formula & symmetry & case & method & remark & computed bandgap energy [eV] & experimental value \\
\hline
LaTi$_{2}$Ga$_{4}$ & I4/mmm, no. 139 & - & HISS & - & 0.00 & - \\
KRbAg$_{2}$O$_{4}$ & Amm2, no. 38 & - & DD-r2SCANH & - & 3.66 & - \\
InAlPSb & P2$_{1}$/m, no. 11 & - & OFR2 & - & 0.00 & - \\
CeAu2In & Fm-3m & - & HSE06 & - & 0.00 & - \\
Cu$_{2}$CoCrO$_{4}$ & C2/m, no. 12 & -2.4% isotropic strain within the (001) plane & HSE06 & - & 2.72 & - \\
Be$_{2}$CdHgSe$_{4}$ & I$\bar{4}$, no. 82 & - & GLLB-SC & - & 2.30 & - \\
tetragonal GeO$_{2}$ & - & - & PBEsol+SOC & - & 1.64 & band gap = 4.68 eV (rutile) \\
Mg4ZnSe5 & I-4m2 & - & r2SCAN+rVV10 & - & 2.80 & - \\
NaLi$_{3}$Be$_{2}$S$_{4}$ & Cm, no. 8 & 4 GPa & r2SCAN & - & 4.65 & - \\
YMnFeAl$_{2}$C & Pmmm, no. 47 & - & r2SCAN & doubtful: the cell isn't fully relaxed & 0.00 & - \\
GaAlNP & R3m, no. 160 & +1% isotropic strain within the (0001) plane & LDA & - & 0.00 & - \\
In$_{2}$GaAlP$_{4}$ & Cm, no. 8 & -1.2% isotropic strain within the (100) plane & GW (G₀W₀@HSE06) & - & 1.99 & unstrained Al0.25Ga0.25In0.5P (alloy, F-43m): band gap = 2.25 eV (disordered alloy, at direct-indirect crossover composition) \\